According to SevenNet-l3i5 (machine-learned potential), SrRhNiSb<sub>2</sub> (space group P4/nmm) has an incompressibility of 86 GPa.
According to mTASK, CsAuTe (space group Cmcm) has a computed E<sub>gap</sub> of 2.96 eV.
According to HSE12s, Pd<sub>4</sub>Ag<sub>2</sub>ZnHg (space group P4/mmm) (SL with (m, n) = (1, 1)) (remark: doubtful: it relaxed to a cell whose proportions differ from the given one's by over 8%) has an average DOS within approximately ±0.4 eV of the Fermi level of 0.215 states/eV per atom.
At the SCAN level, D019 Ti<sub>3</sub>Sn shows a ΔE<sub>f</sub> of -0.36 eV atom⁻¹.
According to PET-MAD-S 1.6 (machine-learned potential), Cu6SiGe (space group Pmm2) (1 + 1 superlattice) has a shear modulus (VRH average) of 55.43 GPa, an aggregate Young's modulus Y (VRH) of 146.0 GPa, a highest zone-center phonon frequency of the computed cell of 284.2 1/cm, a Poisson's ratio (Hill) of 0.317, a longitudinal acoustic velocity (polycrystalline average) of 4.970 km s⁻¹ and a transverse elastic wave velocity in the polycrystal of 2.573 km s⁻¹.
According to GGA-PBEsol, Cu<sub>3</sub>In (space group P6<sub>3</sub>/mmc) has a ΔE<sub>f</sub> of -0.01 eV atom⁻¹.
At the PET-OMAD-S (machine-learned potential) level, Mg4Ru2CuAg (space group P4/mmm) (3 + 3 superlattice) shows a ΔE<sub>f</sub> of 0.00 eV atom⁻¹.
According to rSCAN, BaAu<sub>2</sub>Al<sub>2</sub> (space group P4/nmm) (remark: doubtful) has a n(589 nm) of 2.099.
At the r²SCAN level, Ag<sub>2</sub>AlGaO<sub>4</sub> (space group P-3m1) (SL with (m, n) = (1, 1)) shows a V/N of 11.5 Å^3/atom.
According to r²SCAN, scheelite-type calcium selenate has an average electron effective mass of 0.55 m_0.
At the PBEsol+DMFT level, Ni<sub>2</sub>MnFe (space group Pmma) (SL with (m, n) = (2, 2)) (remark: not the ground state) shows a max. long-lived d moment (PM state) of 2.462 Bohr magnetons and a highest instantaneous on-site magnetic moment of the d electrons of 2.967 Bohr magnetons.
At the PET-MAD-S 1.6 (machine-learned potential) level, Cu<sub>4</sub>TiGeSe<sub>3</sub>S<sub>3</sub> (space group Cm) (SL with (m, n) = (2, 2)) shows a V/N of 19.9 Å^3/atom.